Calculated properties

DFT-HSE06 run on GeS2Se2Sn, 2D slab finished: computed band gap = 1.12 eV
B3LYP run on O6Si2Ti (C2/c, No. 15) finished: computed band gap = 5.34 eV